DFT results

Q: What does transition-state theory on rev-vdW-DF2//r2SCAN+rVV10 give for the etch step (*Si)2(*SiF)SiF + NH3(g) → (*Si)2(*SiF)Si(NH2) + HF(g) (NH3 replacing F) on (2×1)-reconstructed Si(100) surface with each dimer atom capped by a single F (A_cell = 1.18 nm²) (remark: r2SCAN+rVV10 missed its lab check on barriers; the products lie above the transition state)?
A: The log10 of the rate of passage through the TS in s⁻¹ per free site from the gas-phase reactant at 1 Torr and 25 °C is 0.7, the log10 of the rate of passage through the TS in s⁻¹ per free site from the gas-phase reactant at 1 Torr and 250 °C is 1.4, the log10 of the rate of passage through the TS in s⁻¹ per free site from the gas-phase reactant at 1 Torr and 600 °C is 1.9, the log base 10 of the per-second reaction rate constant of the adsorbed species at 25 °C is 2.6, the log base 10 of the per-second reaction rate constant of the adsorbed species at 250 °C is 6.5 and the log base 10 of the per-second reaction rate constant of the adsorbed species at 600 °C is 8.6.

Task: estimate the transition-state theory on RPBE//r2SCAN+rVV10 result for the reaction O-WCl4* + GeH4 → O-WHCl3* + GeH3Cl (ligand swap with a co-reactant; following O-H* + WCl5 → O-WCl4* + HCl; the grafted W is bonded to one O and one OH of the surface) on alpha-cristobalite SiO2 (101) surface, single silanol coverage 4.9 /nm² (in-plane supercell area 1.63 nm²) (remark: not checked against measurements).
Answer: log rate (base 10, s⁻¹ per free site) with the gas at 1 Torr as the initial state, at 100 °C -8.3, log rate (base 10, s⁻¹ per free site) with the gas at 1 Torr as the initial state, at 200 °C -5.9, log rate (base 10, s⁻¹ per free site) with the gas at 1 Torr as the initial state, at 300 °C -4.3 and log rate (base 10, s⁻¹ per free site) with the gas at 1 Torr as the initial state, at 400 °C -3.2

Q: What does transition-state theory on r2SCAN+rVV10 give for the etch step (*N)2SiF2 + H2(g) → (*N)SiHF2 + *NH (H2 breaking the Si-N back bond; once the site has reacted with 1 HF; the site also has a dative bond to *NH2) on β-Si3N4(0001) with 6.0 NH2 and 6.0 NH per nm² (1.50 nm² cell) (remark: this method missed its lab check on barriers)?
A: The lg(r/s⁻¹) per free surface site at 25 °C, starting from the gas at a pressure of 1 Torr is -25.2, the lg(r/s⁻¹) per free surface site at 250 °C, starting from the gas at a pressure of 1 Torr is -12.9 and the lg(r/s⁻¹) per free surface site at 600 °C, starting from the gas at a pressure of 1 Torr is -6.4.

Q: What does transition-state theory on ωB97M-V//r2SCAN+rVV10 give for the reaction AsH3(g) → AsH2* + H* (dissociative adsorption; AsH2 goes to the In atom and H to the P atom) at the two atoms of one dimer (bare In and bare P) on pristine mixed-dimer-terminated InP(001)-2×4 (in-plane supercell area 2.77 nm²) (remark: r2SCAN+rVV10 missed its lab check on barriers)?
A: The log rate (base 10, s⁻¹ per free site) with the gas at 1 Torr as the initial state, at 400 °C is -1.9, the log rate (base 10, s⁻¹ per free site) with the gas at 1 Torr as the initial state, at 550 °C is -1.0, the log rate (base 10, s⁻¹ per free site) with the gas at 1 Torr as the initial state, at 700 °C is -0.4, the log10[k(400 °C)/s⁻¹], starting from the adsorbed state is 4.2, the log10[k(550 °C)/s⁻¹], starting from the adsorbed state is 5.6 and the log10[k(700 °C)/s⁻¹], starting from the adsorbed state is 6.6.

Task: estimate the transition-state theory on r2SCAN+rVV10 result for the reaction O-Hf(C5H5)(NMe2)2* + H2O → O-Hf(C5H5)(NMe2)(OH)* + HNMe2 (co-reactant's ligand exchange; following O-H* + HfCp(NMe2)3 → O-Hf(C5H5)(NMe2)2* + HNMe2; the grafted Hf is bonded to two O of the surface) on hydroxylated m-ZrO2(-111), OH_br density = 4.5 nm⁻² (br = bridging) (in-plane supercell area 1.33 nm²) (remark: this method missed its lab check on barriers; a higher saddle may lie on the way; the barrier may be largely the molecule's release from another site).
Answer: log rate (base 10, s⁻¹ per free site) with the gas at 1 Torr as the initial state, at 300 °C 4.8, log rate (base 10, s⁻¹ per free site) with the gas at 1 Torr as the initial state, at 400 °C 4.3, log10[k(100 °C)/s⁻¹], starting from the adsorbed state 2.2, log10[k(200 °C)/s⁻¹], starting from the adsorbed state 4.4, log10[k(300 °C)/s⁻¹], starting from the adsorbed state 5.8 and log10[k(400 °C)/s⁻¹], starting from the adsorbed state 6.8

Q: What does transition-state theory on RPBE//r2SCAN+rVV10 give for the etch step CH3F(g) → CH3 (on 1 O) + F (on 1 Ti) (CH3F breaking its C-F bond) on tetragonal SrTiO3(001) (clean, TiO2-terminated) (1.21 nm² slab cell) (remark: not checked against measurements)?
A: The lg(r/s⁻¹) per free surface site at 25 °C, starting from the gas at a pressure of 1 Torr is -27.5, the lg(r/s⁻¹) per free surface site at 250 °C, starting from the gas at a pressure of 1 Torr is -14.9 and the lg(r/s⁻¹) per free surface site at 600 °C, starting from the gas at a pressure of 1 Torr is -8.0.

Q: What does transition-state theory on r2SCAN+rVV10 give for the reaction Si-H* + TiCl4 → Si-TiCl3* + HCl (ligand exchange on a hydrogen-ended surface) on H-terminated Si0.5Ge0.5(100)-(2×1) with one H per dimer atom (in-plane supercell area 1.22 nm²) (remark: not checked against measurements; one random arrangement of the alloy)?
A: The log rate (base 10, s⁻¹ per free site) with the gas at 1 Torr as the initial state, at 100 °C is -13.6, the log rate (base 10, s⁻¹ per free site) with the gas at 1 Torr as the initial state, at 200 °C is -10.3, the log rate (base 10, s⁻¹ per free site) with the gas at 1 Torr as the initial state, at 300 °C is -8.1, the log rate (base 10, s⁻¹ per free site) with the gas at 1 Torr as the initial state, at 400 °C is -6.5, the log10[k(100 °C)/s⁻¹], starting from the adsorbed state is -7.0 and the log10[k(200 °C)/s⁻¹], starting from the adsorbed state is -2.8.

Task: estimate the transition-state theory on r2SCAN+rVV10 result for the reaction SiH4(g) + H* → SiH3* + H2(g) (exchange with a surface group; the molecule's Si atom gives one of its own H atoms to the leaving group, and takes the surface's) at a surface Si atom on H/Si(001)-(2×1) with one subsurface P atom under the active site (in-plane supercell area 2.36 nm²) (remark: not checked against measurements).
Answer: log rate (base 10, s⁻¹ per free site) with the gas at 1 Torr as the initial state, at 400 °C -11.0, log rate (base 10, s⁻¹ per free site) with the gas at 1 Torr as the initial state, at 600 °C -7.0, log rate (base 10, s⁻¹ per free site) with the gas at 1 Torr as the initial state, at 800 °C -4.5 and log rate (base 10, s⁻¹ per free site) with the gas at 1 Torr as the initial state, at 1000 °C -2.8